formula	theory	remark	result
vanadium on Pt's site in free-standing monolayer 1T-PtSe2	rev-vdW-DF2	not checked against measurements	formation energy when neutral (from bcc V and fcc Pt) -0.32 eV
Mg_Ga defect in a free-standing GaSe monolayer	HSE	a lower bound, as the guest's own compounds aren't counted; not checked against measurements	formation energy E_f of the neutral defect in the Ga-rich limit, relative to hcp Mg 0.27 eV; formation energy E_f of the neutral defect in the Se-rich limit, relative to hcp Mg -1.15 eV
free-standing puckered GeS ML with Ga at one Ge site	r2SCAN+rVV10	not checked against measurements	formation energy when neutral (from solid Ga and diamond-structure Ge) 0.08 eV
La substituting for W in free-standing monolayer 2H-WS2	HSE	a lower bound, as the guest's own compounds aren't counted; not checked against measurements	formation energy when neutral (W-rich, with La from double-hcp La) 2.74 eV; formation energy when neutral (S-rich, with La from double-hcp La) 0.00 eV
F on the Se sublattice in 2D Janus WSSe (2H, free-standing monolayer)	rev-vdW-DF2	not checked against measurements	ΔHf(q = 0) vs F2 gas and solid Se -0.63 eV
substitutional Mo on the Zr site in freestanding 1T-ZrS2 monolayer	rev-vdW-DF2	not checked against measurements	formation energy when neutral (from bcc Mo and hcp Zr) 3.95 eV
In on Se's site in free-standing monolayer 2H-WSe2	HSE	a lower bound, as the guest's own compounds aren't counted; not checked against measurements	defect formation energy in the neutral charge state, W-rich limit, elemental solid In reference 2.32 eV; defect formation energy in the neutral charge state, Se-rich limit, elemental solid In reference 3.29 eV
single Sb atom adsorbed on a suspended h-BN monolayer	rev-vdW-DF2	not checked against measurements	uncharged defect formation energy with solid antimony as the reservoir 2.75 eV
single N-for-S substitution in a freestanding 2H-MoS2 monolayer strained in plane to εxx = εyy = +2%	r2SCAN+rVV10	not checked against measurements	formation energy in the neutral charge state with gas-phase N2 and α-S as references 2.02 eV
free-standing ML β-ZrNCl containing one O_Cl point defect	r2SCAN+rVV10	a carrier spreads over the cell; not checked against measurements	formation energy when neutral (from O2 gas and Cl2 gas) 0.93 eV
P on S's site in free-standing monolayer 1T-HfS2	r2SCAN+rVV10	a lower bound, as the guest's own compounds aren't counted; not checked against measurements	neutral formation energy, Hf-rich, with P from black P 0.51 eV; neutral formation energy, S-rich, with P from black P 3.11 eV
Zr on Mo's site in free-standing monolayer 2H-MoSe2	r2SCAN+rVV10	not checked against measurements	E_form (neutral, hcp Zr and bcc Mo references) -0.76 eV